Calculated properties

Crystal	Symmetry	Theory	Result
Ti6GaN	R-3, No. 148	DFT (r2SCAN)	Ti-site Vzz -3.86 ×10²¹ V/m²; quadrupole asymmetry parameter for titanium 0.55; modulus of the titanium nuclear quadrupole coupling e²Qq/h 23.1 MHz; highest Ti NQR frequency 4.79 MHz; Ga-site Vzz 3.14 ×10²¹ V/m²; quadrupole asymmetry parameter for gallium 0.00
TaRuSe4	Pmn21, No. 31	r2SCAN+rVV10	absolute value of the spin moment μS at the Ru site (SOC included) 0.56 Bohr magnetons
Ba5Au2Zn5	C2/m, No. 12	DFT (r2SCAN)	minimum Au–Zn interatomic distance 2.62 angstrom; nearest-neighbour Zn–Zn distance 3.36 angstrom; minimum Ba–Au interatomic distance 3.38 angstrom; minimum Ba–Zn interatomic distance 3.39 angstrom
Nb3Ru2Ir	Cmmm, No. 65	DFT (r2SCAN)	imaginary dielectric function ε2 (interband only) at 3 eV 29; imaginary dielectric function ε2 (interband only) at 5 eV 16
Sm4Mo4O11	Pbam, No. 55	r2SCAN+U	avg. Bader charge (Sm) 2.19 e; avg. Bader charge (Mo) 1.40 e; avg. Bader charge (O) -1.31 e
FePd6Bi	Fm-3m	DFT (r2SCAN)	N(EF) including spin-orbit coupling 0.20 per eV per atom
C14H13PS	P21, No. 4	r2SCAN+rVV10	average Bader volume per C atom 11.2 Å^3; average Bader volume per H atom 6.5 Å^3; average Bader volume per P atom 7.3 Å^3; average Bader volume per S atom 37.9 Å^3
LaPdPtSi	P4/nmm	DFT (r2SCAN)	product of resistivity and electron mean free path along the least favourable axis 17.9 ×10⁻¹⁶ Ω m²
Ir2HfSn	P63/mmc, No. 194	DFT (r2SCAN)	N(EF) 0.62 per eV per atom
Ba8RhAs3Br4	R-3m, No. 166	r2SCAN + SOC	spin-splitting energy ΔE (VB) 0.00 meV; valence-band linear Rashba/Dresselhaus spin-splitting coefficient 0.00 eV Å; conduction band spin-splitting energy 0.00 meV; conduction-band spin-splitting constant α 0.00 eV Å
GaF2	C2/c, No. 15	DFT (r2SCAN)	first-order pressure coefficient of the electronic gap -116 meV/GPa; calculated band gap volume deformation potential 4.66 eV; calculated V(∂Eg^dir/∂V) 4.66 eV; bulk modulus −V(∂P/∂V) 40.1 GPa
Sr2MgNbO6	Fm-3m, No. 225	DFT (r2SCAN)	optical reflectivity R at 450 nm 10 %; optical reflectivity R at 550 nm 7 %; optical reflectivity R at 633 nm 4 %; optical reflectivity R at 650 nm 4 %
Sr2AlGe	P21/m	DFT (r2SCAN)	Al-site Vzz 0.81 ×10²¹ V/m²; quadrupole asymmetry parameter for aluminum 0.43; modulus of the aluminum nuclear quadrupole coupling e²Qq/h 2.89 MHz; highest Al NQR frequency 0.837 MHz; Ge-site Vzz 0.70 ×10²¹ V/m²; quadrupole asymmetry parameter for germanium 0.98
SrLaAu2Ge2	Imm2, No. 44	DFT (r2SCAN)	calculated E_gap 0.00 eV
C8H10Br2Cl4N6O2Pd	P-1, No. 2	r2SCAN+rVV10	avg. Bader charge (Cl) -0.56 e
Hf8RhCu3	P4/mmm, No. 123	DFT (r2SCAN)	occupation n_5d per Hf atom 3.1; centroid of the occupied Hf 5d PDOS (EF = 0) -1.85 eV; occupation n_4d per Rh atom 8.3; centroid of the occupied Rh 4d PDOS (EF = 0) -3.24 eV; occupation n_3d per Cu atom 9.6; centroid of the occupied Cu 3d PDOS (EF = 0) -3.46 eV